Calculated properties

DFT-PBEsol predicts that Al3 Co1 Ir1 Rh1 (#25) has a mean density of states in a window of roughly ±0.4 eV centred on EF of 0.372 states/eV per atom, a largest local magnetic moment (spin contribution) of 0.000 Bohr magnetons and a spin polarization near EF of 2.06 %.
optB86b-vdW predicts that I substituting for Cl in KAgOsCl6 (P312) (1 in 18) has a theoretical widest gap in the density of states around EF of 1.578 eV and a theoretical ε(lowest unoccupied) − ε(highest occupied) of 0.027 eV.
HSEsol gives a neutral Ge antisite on the Pd site (Ge_Pd) in Ge2 Pd1 Y1 Zn1 (#119) (supercell size: 25 atoms) a mean density of states in a window of roughly ±0.4 eV centred on EF of 0.279 states/eV per atom.
DFT-HSE06 predicts that the (110) surface of K2NiF6 (Fm-3m) (11.4 Å film) has an avg. NN distance rNN of 1.994 Å, a film thickness measured between the outermost atomic centers of 10.93 Å and a shortest nearest-neighbor distance of 1.758 Å.
DFT-r2SCAN predicts that the (010) facet of Ca2 In1 Zn3 (#8) (4.5 Å thick film) has a work function φ of 3.3 eV.
DFT-PBEsol predicts that a 2D form of Re1 S1 Se3 W1 has a heat of formation of -0.4 eV per atom.
DD-RSH-CAM gives Mg2 O6 Sb1 Sc1 (#146) a theoretical widest gap in the density of states around EF of 7.381 eV and a theoretical ε(lowest unoccupied) − ε(highest occupied) of 7.381 eV.
DFT-HSE06 predicts that a neutral Y interstitial in YIrBi (P31m) (27-atom cell) has a mean density of states in a window of roughly ±0.4 eV centred on EF of 0.320 states/eV per atom.
DFT-r2SCAN gives a neutral vacant Au site (Vac_Au) (next to 8 Ag and 4 Au) in Ag2 Au3 (#83) (supercell size: 30 atoms) a mean density of states in a window of roughly ±0.4 eV centred on EF of 0.257 states/eV per atom.
HISS gives Mg3 Ru1 (#139) a mean density of states in a window of roughly ±0.2 eV centred on EF of 0.415 states/eV per atom.
DFT-r2SCAN predicts that Ag1 K2 Li1 S4 Ti1 (#1) has a mixing energy relative to K₂Ag₂TiS₄ and K₂Li₂TiS₄ in the P1 structure of 6.297 meV/atom.
r2SCAN+D3(BJ) gives a neutral vacant P site (Vac_P) (site 3 of 4) in Al3 As2 In3 P4 (#156) (supercell size: 36 atoms) (remark: doubtful) a total magnetic moment per cell of 1 Bohr magnetons.
DFT-HSE06 gives the (100) facet of Mo2 Ta5 (#139) (6.4 Å thick film) (remark: doubtful: it includes the strain energy of another functional's geometry) a surface energy σ of 3.2 J/m².
DFT (LDA) gives C4 O1 Ti5 (#71) (remark: doubtful: it includes the strain energy of another functional's geometry) a heat of formation of -1.4 eV per atom.
DFT-HSE06 predicts that a neutral Al vacancy in AlGa (R-3m) (under -1.5% of biaxial strain in the (0001) plane ({111} on the underlying cubic axes), 32-atom cell, Al-rich) (remark: doubtful: it includes the strain energy of another functional's geometry) has a formation energy of 0.0 eV.
DFT-r2SCAN gives the (100) facet of Al5 Ti2 (#12) (5.7 Å thick film) a work function φ of 3.4 eV.
DFT-PBEsol predicts that the (110) surface of CrIrGa2 (Fm-3m) (4.3 Å film) has a magnetization M of 1.0 Bohr magnetons per atom.
MS-B86bl gives the (101̄0) facet of As2 In3 P1 (#164) (10.2 Å thick film) (remark: doubtful) a mean density of states in a window of roughly ±0.2 eV centred on EF of 0.489 states/eV per atom.
r2SCAN+rVV10 predicts that a sheet of AgS2 (Fmmm) (1 layer) has a conduction band minimum below the vacuum level of 5.1 eV.
DFT-r2SCAN gives a Mo atom occupying a Mn lattice site (Mo_Mn) in Ga2 Mn1 (#123) (25% Mo-doped) a lattice parameter a of 4.375 Å, a lattice parameter c of 2.742 Å, an average nearest-neighbor distance at the 10-coordinate dopant site of 2.632 Å and a change in average atomic volume of 7.340 %.
DFT (LDA) predicts that a thin (010)-oriented layer of Ag4 Au1 Sn1 (thickness ≈ 9 Å, indices referred to the ordered cell, Sb substituted for the outermost Sn) has a work function φ of 4.8 eV.
DFT-r2SCAN gives a thin (100)-oriented layer of Au1 La1 Pt1 Si2 (thickness ≈ 11 Å, indices referred to the ordered cell, Cu substituted for the outermost Au) a theoretical energy band gap of 0.0 eV.
DFT-PBEsol gives a neutral Mg antisite on the La site (Mg_La) in Cu1 La1 Mg4 (#189) (54-atom supercell, elemental reference states) a formation energy of 1.1 eV.
WC predicts that the (010) facet of Ca6 S5 (#12) (6.0 Å thick film) has a conduction band minimum below the vacuum level of 2.6 eV.
AM05 predicts that Pt6 Ti1 Zn1 (#123) has a mean density of states in a window of roughly ±0.4 eV centred on EF of 0.589 states/eV per atom.
DFT-r2SCAN predicts that Al5 Ga1 In2 P6 Sb2 (#6) has a theoretical energy band gap of 0.7 eV.
DFT-PBEsol gives a thin (0001)-oriented layer of Ga2 Mn2 Si1 (thickness ≈ 10 Å, indices referred to the ordered cell, In substituted for the outermost Ga) a mean density of states in a window of roughly ±0.2 eV centred on EF of 0.737 states/eV per atom, a spin polarization near EF of 29.26 % and a largest local magnetic moment (spin contribution) of 1.941 Bohr magnetons.
DFT-HSE06 gives a neutral vacant Ba site (Vac_Ba) in Ba1 Cu1 La1 S2 Se1 (#63) (supercell size: 36 atoms) a theoretical widest gap in the density of states around EF of 1.967 eV, a total magnetic moment per cell of 2 Bohr magnetons and a largest local magnetic moment (spin contribution) of 0.302 Bohr magnetons.
DFT-r2SCAN gives the (110) facet of Mo3 Nb2 Ta1 (#123) (6.8 Å thick film) a mean density of states in a window of roughly ±0.2 eV centred on EF of 1.084 states/eV per atom.
DFT-HSE06 predicts that an Al atom occupying a Mn lattice site (Al_Mn) in Cl1 H1 Mn1 O1 (#36) (1-in-8 replacement) has a substitutional energy of 1.1 eV.
TM gives Cd3 Mg1 S1 Se1 Te2 (#8) an effective mass of electrons of 0.12 mₑ.
SevenNet-0+D3(BJ) (machine-learned potential) gives F2 Hf1 O6 P2 (#164) a heat of formation of -2.8 eV per atom.